formula  method  remark  shortest interatomic distance to Pt at the equilibrium adsorption site (lowest in energy) [Å]  had at the global-minimum site (zero at the clean surface's outermost atom) [Å]  Bader charge at the most stable site [e]  magnitude of the adatom's Hirshfeld magnetic moment (spin only) at the lowest-energy site [Bohr magnetons]  hcp-site energy referenced to the fcc site [eV]
a single Al adatom on Pt(111)  r2SCAN+rVV10  the program warned about an electronic state  2.39  1.75  1.56  0.00  -0.047